With r²SCAN+rVV10 with spin–orbit coupling, we obtain for free-standing 2H-WSe2 ML with Zr at one W site and an H atom adsorbed beside it (remark: a carrier spreads over the cell; the same atoms are lower as another defect; such values missed their lab check) an acceptor ionization energy (0/−1) of 0.42 eV, a (0/−1) defect level below the bottom of the conduction band of 0.99 eV and an ε(0/-1) vs. vacuum of -4.67 eV.
With r²SCAN+rVV10, we obtain for polar orthorhombic (Pca21) ZrO2 with Sn on 12.5% of the cation sites (no applied stress, Zr28Sn4O64 quasirandom supercell (one configuration), homogeneous reversal via polar-spacer layer interchange) (remark: not checked against measurements) an E_reversed − E_initial (dopants fixed in place) of 0.4 meV per formula unit and a ferroelectric polarization Ps along c, half of the total reversal 2P_s of 47.9 μC cm⁻².
Calculations on tetragonal SnO2 (P42/mnm) doped with 8.6×10²⁰ cm⁻³ Mo (3.12% of the Sn sites) (periodic array of neutral dopants, at the undoped r2SCAN lattice, site symmetry mmm) with DFT (r2SCAN) (remark: not checked against measurements) yield an average first-shell distance around molybdenum of 2.031 Å, a shortest nearest-neighbour bond length at the molybdenum atom of 2.005 Å, a max. Mo NN distance of 2.044 Å, a shift of Mo away from its nominal lattice site of 0.00 Å, a magnetic moment per impurity atom of 1.93 μ_B and a mean bond distance between the atom to be replaced and its first neighbours in the perfect host crystal of 2.064 Å.
Calculations on Pd at the Σ5 (210)[001] symmetric tilt grain boundary in bcc Mo (substituting for Mo 1.5 Å from the boundary plane, one solute atom per 0.89 nm²) with DFT (r2SCAN) (remark: this method missed its lab check) yield a ΔE_seg (bulk Mo substitutional reference, negative = exothermic segregation) of -1.00 eV.
With transition-state theory on r²SCAN+rVV10, we obtain for the reaction C6H6N* + H2O → aniline + OH* at a full inhibitor layer of aniline (bound by aniline → C6H6N* + ½ H2; 1.9 per nm²) on bare Ru(0001) (1.57 nm² cell, gas at 10 Pa) (remark: this method missed its lab check on layers' densities and losses) an Arrhenius activation energy referenced to the adsorbed state at 250 °C of 0.01 eV, a log10(A / s⁻¹) for the reaction from the adsorbed state at 250 °C of 13.0, a log10 of the rate constant from the adsorbed state in s⁻¹ at 250 °C of 13.0, a log10 of the rate constant of the reverse reaction in s⁻¹ at 250 °C of 12.7, an Arrhenius activation energy for desorption of the gaseous product at 250 °C of 3.12 eV and a log10(A_des / s⁻¹) for the gaseous product at 250 °C of 19.7.
With ωB97X-D3(BJ), we obtain for gaseous InF(NH2)2 (name: diamidofluoroindium) a distance between In and F of 1.962 Å, a center–ligand internuclear distance R(In–N) of 1.999 Å, an angle F-In-N of 113 degrees and a N–In–N interatomic angle of 135 degrees.
Calculations on Eu-doped polar orthorhombic Hf0.5Zr0.5O2 (Pca2₁) with Eu on 6.25% of cation sites and charge-compensating vacancies on 1.56% of O sites (unstressed, disorder represented by a single Hf15Zr15Eu2O63 quasirandom cell) with r²SCAN+rVV10 yield an average low-frequency dielectric constant at constant strain of 23.2, an εa at fixed strain (static, long axis) of 20.1, a κ along b (static, fixed strain) of 24.3 and an εcc(0) at fixed strain, c being the polar axis of 25.1.
With hybrid DFT (HSE06), we obtain for the point defect Pt_Si in zinc-blende SiGe (ordered-alloy cell, N↑ − N↓ equivalent to 2 μB with defect charge 0 and 1 μB with defect charge -1) (remark: the same atoms are lower as another defect; the spin is unsure; such values missed their lab check) a Franck–Condon energy EFC in final charge state 0, from the ground-state geometry of initial charge state -1 of 0.18 eV, a Huang–Rhys S of the final charge state 0 after a vertical transition at the geometry of charge state -1 of 16, an effective phonon energy ħΩ in charge state 0, along the 0/-1 configuration coordinate of 11 meV, a Franck–Condon energy EFC in final charge state -1, from the ground-state geometry of initial charge state 0 of 0.16 eV, a Huang–Rhys S of the final charge state -1 after a vertical transition at the geometry of charge state 0 of 15 and an effective phonon energy ħΩ in charge state -1, along the 0/-1 configuration coordinate of 11 meV.
Calculations on Ge-doped antipolar orthorhombic Pbca ZrO2 with 12.5% of the cation sites occupied by Ge (unstressed, disorder represented by a single Zr28Ge4O64 quasirandom cell) with r²SCAN+rVV10 yield a volume per cation of 33.18 Å3.
With ωB97M(2)//PBE0-D3(BJ), we obtain for the gas-phase reaction BH2(OH) → BH + H2O (remark: not checked against measurements; the saddle lies below the separated products) a single-step enthalpy barrier at 298 K of 479.0 kJ mol⁻¹.
Calculations on Mg-doped polar orthorhombic ZrO2 (Pca2₁) with Mg on 3.12% of cation sites and charge-compensating vacancies on 1.56% of O sites ((001) film with εxx = εyy = 0% in the film plane, one Zr31MgO63 SQS supercell, homogeneous reversal, former spacer layers carrying the polarization afterwards and former polar layers acting as spacers) with DFT (LDA) (remark: the same calculation in r2SCAN+rVV10 missed its lab check; real films switch at far lower fields) yield an intrinsic switching field from the maximum slope of the energy path, forward of 8.2 MV/cm and an intrinsic coercive field from max. dE/dP along the path, backward switching of 6.3 MV/cm.
Calculations on polar orthorhombic (Pca21) HfO2 with Y on 6.25% of the cation sites, Ti on 3.12% of the cation sites and compensating vacancies on 1.56% of the O sites (stress-free, one quasi-random Hf29Y2TiO63 cell, uniform polarization reversal through the tetragonal structure) with DFT (PBEsol) (remark: not checked against measurements; the tetragonal structure is distorted) yield an energy barrier to polarisation reversal, ΔEb of 46.7 meV per formula unit, an E_reversed − E_initial (dopants fixed in place) of 1.7 meV per formula unit and a ferroelectric polarization Ps along c, half of the total reversal 2P_s of 49.5 μC cm⁻².
Calculations on an O atom (bonded to 3 In at 2.13 to 2.29 Å) in In-Ga-Zn oxide (amorphous, 2:2:1 metal atomic ratio) (quenched sample no. 8, free of defects) with HSE06 on r²SCAN geometries (remark: such values missed their lab check; a learned potential made the glass) yield a ¹⁷O quadrupolar coupling constant C_Q of 4.23 MHz.
Calculations on I atom transfer from adsorbed SiI2 to the Si-terminated C54-TiSi2(111) surface, leaving SiI* with rev-vdW-DF2 (remark: this method missed its lab check) yield an activation energy from the adsorbed reactant of 0.41 eV and an apparent activation energy relative to the gas-phase reactant of -1.81 eV.
Calculations on the dissociation of adsorbed PH into adsorbed H and P on Al/Ni-terminated NiAl(110) with harmonic transition-state theory on optB88-vdW//rev-vdW-DF2 (remark: the same calculation in rev-vdW-DF2 missed its lab check on barriers) yield a log10 of the rate constant of the forward reaction in s⁻¹ at 200 °C of 10.4, a log10 of the rate constant of the forward reaction in s⁻¹ at 300 °C of 11.0, a log10 of the rate constant of the forward reaction in s⁻¹ at 400 °C of 11.4 and a 300 °C reverse rate constant per site at unit coverages, log10(k/s⁻¹) of 9.4.
Calculations on the gas-phase reaction Ga(tBu)3 + NH3 → Ga(tBu)2(NH2) + isobutane with PBE0-D3(BJ) yield a transition-state imaginary wavenumber (magnitude) of 1511 1/cm, a breaking N-H bond length in the transition state of 1.320 Å, a breaking Ga-C bond length in the transition state of 2.388 Å, a C-H distance of the forming bond at the TS of 1.433 Å and a Ga-N distance of the forming bond at the TS of 2.001 Å.
With DFT (r2SCAN), we obtain for a Ga atom (bonded to 5 O at 1.89 to 2.02 Å) in amorphous indium-gallium oxide (1:2 In:Ga) (quenched sample no. 1, free of defects) (remark: such values missed their lab check; a learned potential made the glass) a NQCC C_Q for Ga-71 of 17.1 MHz and an EFG asymmetry parameter η of 0.80.
With r²SCAN+rVV10, we obtain for single Au atom on freestanding graphene containing a C monovacancy at 6% biaxial tension (remark: this method missed its lab check) a maximum binding energy over all sites, relative to the free atom (positive = bound) of 4.01 eV, a penetration transition-state energy vs. free atom of -3.43 eV, a lowest-energy-site energy with respect to bulk gold of -0.19 eV, a ΔETS for passing through the sheet (ref. bulk Au) of 0.38 eV, a most favorable site energy, adatom on the perfect sheet as reference of -3.35 eV and a saddle-point energy for permeation through the sheet, relative to an adatom on the pristine sheet of -2.77 eV.
Calculations on the SiClI2* → SiClI* + I* step on ruthenium/silicon-terminated CsCl-type RuSi(110) with r²SCAN+rVV10//rev-vdW-DF2 (remark: not checked against measurements) yield a reaction energy E_rxn, non-interacting separate adsorbates of 0.07 eV.
Calculations on the reaction N-H* + AlCl3 → N-AlCl2* + HCl (first ligand exchange) on β-Si3N4(0001) with 6.0 NH2 and 6.0 NH per nm² (1.50 nm² cell) with r²SCAN+rVV10 yield a ZPE contribution to the adsorption energy of the precursor state before reaction of 0.03 eV and a zero-point energy correction to the reaction energy from the separated reactants to the separated products of -0.13 eV.
Calculations on the point defect V_Si in hafnon (HfSiO4) (μ_tot(q = -1) = 1 μB, μ_tot(q = -2) = 2 μB, q = -1 in a metastable atomic configuration) with hybrid DFT (HSE06) (remark: may be a broken-symmetry spin state; one charge is never the lowest (negative U); the spin is unsure; such values missed their lab check) yield a Franck–Condon energy EFC in final charge state -1, from the ground-state geometry of initial charge state -2 of 1.31 eV, a Huang–Rhys S of the final charge state -1 after a vertical transition at the geometry of charge state -2 of 43, an effective phonon energy ħΩ in charge state -1, along the -1/-2 configuration coordinate of 25 meV, a Franck–Condon energy EFC in final charge state -2, from the ground-state geometry of initial charge state -1 of 1.30 eV, a Huang–Rhys S of the final charge state -2 after a vertical transition at the geometry of charge state -1 of 41 and an effective phonon energy ħΩ in charge state -2, along the -1/-2 configuration coordinate of 26 meV.
With scalar-relativistic LDA, we obtain for an isolated pair of neutral Kr and Rb atoms (lowest electronic state found, relative to the separate atoms) (remark: not checked against measurements) an E_int at R = 1.3 Å of 66.05 eV, an E_int at R = 1.4 Å of 47.96 eV, an E_int at R = 1.5 Å of 35.14 eV, an E_int at R = 1.6 Å of 25.58 eV, an E_int at R = 1.8 Å of 13.52 eV and an E_int at R = 2 Å of 7.019 eV.
With DD-r²SCAN, we obtain for B on Si's site next to In on Si's site in diamond cubic Si in Fd-3m (net spin 1 μB at charge -1 and 0 μB at charge -2) (remark: the pair isn't bound at some charges; such values missed their lab check) a luminescence band width at 0 K for capture of an electron by the defect with charge -1 of 0.16 eV and a luminescence band width at 0 K for capture of a hole by the defect with charge -2 of 0.13 eV.
With DFT (r2SCAN), we obtain for V_Pd on the Pd/Si-terminated (11-21) surface of Fe2P-type Pd2Si (surface reconstructed within the as-cleaved cell, lowest-energy structure found) (remark: not checked against measurements; the vibrations may not be converged with the k-points; the crystal distorts easily, so it may depend on the cell; may be far off, as the crystal is nearly unstable; the path runs obliquely to this direction) a hop-rate prefactor across [11-2] (Vineyard, harmonic approximation) of 2.5 THz.